r2SCAN+rVV10//rev-vdW-DF2 run on the reaction (CH3)3CN* → CH3C(CH2)(CH3)N* + H* on Si-terminated TaSi2(10-12) (remark: not checked against measurements) finished: ΔE_rxn (species adsorbed separately) = -0.49 eV
ωB97M-V//r2SCAN+rVV10 run on a-Si2N2O (NH2: 1.7 nm⁻², OH: 3.4 nm⁻², NH: 3.4 nm⁻²), reaction NH2* + aniline → NHPh* + NH3, 1.18 nm² surface unit cell (remark: not checked against measurements; its edge-sharing tetrahedra may be unusually reactive; one patch of a glass that a learned potential made; the slab has a lower form) finished: reaction energy from the separated reactants to the adsorbed products = -0.68 eV, net reaction energy with reactants and products at infinite separation = -0.28 eV, byproduct desorption energy, E_des = 0.40 eV
RPBE//rev-vdW-DF2 run on dissociation of adsorbed SiH2F into SiHF* and H* on Si-terminated CoSi2(111) (remark: not checked against measurements) finished: ΔE_rxn (species adsorbed separately) = -0.33 eV
RPBE//r2SCAN+rVV10 run on H/Si0.5Ge0.5(100)-(2×1) at a coverage of one H on each dimer atom, etch step (*Ge)2(*GeH)SiH + F2(g) → (*Ge)(*GeH)SiHF + *GeF (F2 breaking the Si-Ge back bond), 1.22 nm² slab cell, reaction at the Si with starting bonds of 1.49 Å to H and 2.38, 2.39 and 2.45 Å to Ge, of which the 2.39 Å one is cleaved (remark: not checked against measurements; one random arrangement of the alloy) finished: energy change on forming the product from the separated reactants = -5.55 eV
rev-vdW-DF2 run on surface dissociation step HN(CH3)2* + * → N(CH3)2* + H* on Hf/N-terminated HfN(100) (remark: not checked against measurements; the program warned about an electronic state) finished: ΔE_rxn (species adsorbed separately) = -0.44 eV
r2SCAN+rVV10//rev-vdW-DF2 run on reaction of adsorbed MoO2Cl2 with adsorbed SiH3 to form adsorbed MoO2Cl and SiH3Cl on Mo(110) (remark: this method puts whole depositions too far uphill) finished: ΔE_rxn (species adsorbed separately) = 0.61 eV
rev-vdW-DF2//r2SCAN+rVV10 run on bare TiN(100) surface, reaction Hf(NMe2)4 → C8H23HfN4* + H* (by C-H scission, on the surface's metal atoms; Hf(NMe2)4 = tetrakis(dimethylamido)hafnium) at a full inhibitor layer of 3-hexyne (bound by hexyne → C6H9* + ½ H2; 2.8 per nm²), 1.78 nm² surface unit cell (remark: not checked against measurements; a product has no bond to the surface, and might desorb; its electronic state is in doubt) finished: reaction energy from the separated reactants to the adsorbed products = 1.12 eV
rev-vdW-DF2 run on surface reaction Al(CH3CH(CH2)CH3)3I(ads) → Al(CH3CH(CH2)CH3)2I(ads) + CH3CH(CH2)CH3(ads) on aluminum-terminated Al3Ta(110) (remark: this method puts whole depositions too far uphill) finished: ΔE_rxn (species adsorbed separately) = -0.42 eV
r2SCAN+rVV10 run on amorphous SiO2 film surface with an areal OH density of 4.1/nm², reaction O-H* + HfCp(NMe2)3 → O-Hf(NMe2)3* + CpH (HfCp(NMe2)3 = (cyclopentadienyl)tris(dimethylamido)hafnium), 1.45 nm² surface unit cell (remark: not checked against measurements; includes a surface proton's move; one patch of a glass that a learned potential made; the slab has a lower form) finished: reaction energy from the separated reactants to the adsorbed products = -1.08 eV, net reaction energy with reactants and products at infinite separation = -0.67 eV, byproduct desorption energy, E_des = 0.41 eV
optB88-vdW//r2SCAN+rVV10 run on amorphous HfO2 film surface with an areal OH density of 6.7/nm², reaction O-H* + HfI4 → O-HfI3* + HI at a full inhibitor layer of trimethoxy(propyl)silane (bound by Si(nPr)(OMe)3 + H* → SiC5H13O2* + CH4O; 2.5 per nm²), 1.19 nm² surface unit cell (remark: not checked against measurements; one patch of a glass that a learned potential made; the separated products may be too high) finished: net reaction energy with reactants and products at infinite separation = -0.34 eV
r2SCAN+rVV10//rev-vdW-DF2 run on C2H5* fragmentation step giving CH3* + CH2* on an Cu(111) slab (remark: not checked against measurements) finished: ΔE_rxn (species adsorbed separately) = 0.80 eV
RPBE//rev-vdW-DF2 run on reaction Rh(CH2CCH2)* → Rh* + CH2CCH2* on Si-terminated MnP-type RhSi(011) (axes b < a < c) (remark: this method puts whole depositions too far uphill) finished: ΔE_rxn (species adsorbed separately) = 0.48 eV
RPBE//rev-vdW-DF2 run on decomposition of adsorbed Al(acac)Cl2 to adsorbed AlCl2 and an adsorbed acetylacetonate ligand on the Al/Rh-terminated (110) surface of RhAl, acac: acetylacetonate (remark: this method puts whole depositions too far uphill) finished: ΔE_rxn (species adsorbed separately) = 0.33 eV
RPBE//rev-vdW-DF2 run on SiF2I(ads) → SiF2(ads) + I(ads) on hexagonal MoSi2(10-11) (Si termination) (remark: not checked against measurements; the surface itself rearranges) finished: ΔE_rxn (species adsorbed separately) = -0.55 eV
rev-vdW-DF2//r2SCAN+rVV10 run on amorphous Si3N4 with 4.3 NH2 and 4.3 NH per nm², reaction N-H* + MoO2Br2 → N-MoOBr2(OH)*, 1.16 nm² cell (remark: not checked against measurements; its edge-sharing tetrahedra may be unusually reactive; one patch of a glass that a learned potential made; the product is barely a minimum; the slab has a lower form) finished: reaction energy from the separated reactants to the adsorbed products = -0.62 eV
rev-vdW-DF2 run on reaction Ti(N(CH3)2)2Cl2* + H* → Ti(N(CH3)2)Cl2* + HN(CH3)2* on Al-terminated γ-TiAl(110) (remark: this method puts whole depositions too far uphill) finished: ΔE_rxn (species adsorbed separately) = 0.42 eV
optB88-vdW//rev-vdW-DF2 run on CCHCCHO* + O* → CCHCCO* + OH* on Ru(10-15) (remark: not checked against measurements) finished: ΔE_rxn (species adsorbed separately) = 0.54 eV
rev-vdW-DF2 run on CHCH(CH)O* + O* → CHCH(C)O* + OH* on Ir(211) (remark: not checked against measurements) finished: ΔE_rxn (species adsorbed separately) = 0.25 eV
r2SCAN+rVV10 run on Ge(100)-2×1:H, with a single H on every dimer atom, reaction Ge-H* + SiH2Cl2 → Ge-SiH2Cl* + HCl, 1.28 nm² surface unit cell (remark: not checked against measurements) finished: reaction energy from the separated reactants to the adsorbed products = 0.28 eV, net reaction energy with reactants and products at infinite separation = 0.52 eV, byproduct desorption energy, E_des = 0.24 eV
optB88-vdW//rev-vdW-DF2 run on the reaction SiHI3* → SiI3* + H* on Ni/Si-terminated NiSi(111) (remark: not checked against measurements) finished: ΔE_rxn (species adsorbed separately) = -1.49 eV
RPBE//r2SCAN+rVV10 run on clean anatase TiO2(101), etch step (*Cl)2(*O)(*OH)TiCl2 → the surface without it + TiCl4(g) (TiCl4 leaving; once the site has reacted with 4 HCl), surface unit cell of 1.16 nm² (remark: not checked against measurements) finished: ΔE_rxn (to separated products) = -0.23 eV, energy change of the surface reaction up to the adsorbed products, without desorption = 0.18 eV, reaction energy of the product desorption step = -0.41 eV
rev-vdW-DF2//r2SCAN+rVV10 run on H-terminated Si(111) with one H per top-layer Si atom, etch step (*Si)3SiH + F2(g) → (*Si)3SiF + HF(g) (F2 replacing H), surface unit cell of 1.15 nm² (remark: not checked against measurements) finished: reaction energy ΔE = E(separated products) − E(separated reactants) = -6.41 eV, energy of reaction from the isolated reactants to the adsorbed products, without desorption = -6.53 eV, reaction energy of the product desorption step = 0.12 eV
r2SCAN+rVV10//rev-vdW-DF2 run on decomposition of surface-bound CH3C(CH3)OH to surface-bound CH3C(CH3)O and hydrogen adatom on Co(0001) (remark: not checked against measurements) finished: ΔE_rxn (species adsorbed separately) = -1.10 eV
r2SCAN+rVV10//rev-vdW-DF2 run on reaction Ni(tmeda)Cl2* → Ni(tmeda)Cl* + Cl* on Al/Ni-terminated NiAl(110), tmeda: tetramethylethylenediamine (remark: this method puts whole depositions too far uphill; may be bound too weakly, as this method favours another spin) finished: ΔE_rxn (species adsorbed separately) = -0.70 eV
rev-vdW-DF2 run on the reaction Co(tmeda)Cl2* + AlH2* → Co(tmeda)Cl* + AlH2Cl* on Al/Co-terminated CoAl(110), tmeda: tetramethylethylenediamine (remark: this method puts whole depositions too far uphill) finished: ΔE_rxn (species adsorbed separately) = -1.46 eV
RPBE//rev-vdW-DF2 run on reaction Ti(CH3CH(CH3)O)4* → Ti(CH3CH(CH3)O)3(CH3C(CH3)O)* + H* on Al-terminated Al3Ti(110) (remark: this method puts whole depositions too far uphill) finished: ΔE_rxn (species adsorbed separately) = 0.74 eV
r2SCAN+rVV10 run on bare W(110), reaction [C2H6N]* + HfCp(OMe)3 → OMe* + [C2H6N]Hf(C5H5)(OMe)2 (HfCp(OMe)3 = (cyclopentadienyl)trimethoxohafnium) at a full inhibitor layer of bis(dimethylamino)dimethylsilane (bound by SiMe2(NMe2)2 → SiC4H12N* + C2H6N*; 1.3 per nm²), 1.48 nm² cell (remark: not checked against measurements) finished: net reaction energy with reactants and products at infinite separation = 0.23 eV
r2SCAN+rVV10 run on amorphous GeO2 network, reaction Ge-O + HF → Ge-F + H-O of one molecule with one Ge-O bond, mean value for 3 representative bonds (remark: this method missed its lab check on reaction energies; a learned potential made the glass; at some sites the attacked bond doesn't fully break) finished: E(product) − E(empty glass) − E(free molecule) = -0.21 eV
rev-vdW-DF2 run on dissociation of adsorbed SiH2F2 into SiHF2* and H* on Si-terminated NiSi2(111) (remark: not checked against measurements) finished: ΔE_rxn (species adsorbed separately) = -0.63 eV
HSE06-D3(BJ)//r2SCAN+rVV10 run on otherwise H-covered 4H-SiC(0001) with bilayer steps, reaction SiHCl(g) → SiHCl* (addition to dangling bonds; one Si atom bonds to the bare site) at a bare C atom at a step's edge, a neighbouring C bears H, 2.62 nm² cell (remark: not checked against measurements) finished: E(product) − E(separated reactants) = -2.71 eV
RPBE//r2SCAN+rVV10 run on bixbyite-structure Y2O3(111) surface hydroxylated with 3.1 bridge-bonded OH per nm², reaction OH* + aniline → NHPh* + H2O (surface group's replacement), surface cell area 1.94 nm² (remark: not checked against measurements; the product isn't quite the equation's) finished: net reaction energy including product desorption, from separated reactants to separated products = 1.49 eV, energy of reaction from isolated reactants to adsorbed products, before any product desorbs = 0.68 eV, E_des (product) = 0.82 eV
optB88-vdW//rev-vdW-DF2 run on reaction dmbd* → CH3C(CH2)C(CH2)CH2* + H* on Al-terminated RuAl(100), dmbd: 2,3-dimethylbutadiene (remark: not checked against measurements) finished: ΔE_rxn (species adsorbed separately) = 0.23 eV